Simulation summary

PBEsol run on monoclinic PtPdTeSe3 (space group Pc), neutral Pd interstitial, 24-atom host supercell finished: maximum host-atom displacement Δr_max = 0.408 Å
SCAN+rVV10 run on Y2H2ClI3 (space group P3m1), Se substituting for Cl, 1 in 4 finished: M_tot per cell = 0.966 Bohr magnetons, largest atomic spin magnetic moment = 0.347 Bohr magnetons
SOGGA run on CdO (space group Fm-3m), (001) surface, 21.2 Å film finished: absorbed-to-incident intensity ratio I_abs/I_0 at 589 nm (free-standing film) = 6.574 %, absorbed-to-incident intensity ratio I_abs/I_0 at 193 nm (free-standing film) = 28.24 %
PBEsol run on tetragonal HfGeO4 (space group P-421m) finished: lowest ω_opt(Γ) (< 0 if imaginary) = 85.24 1/cm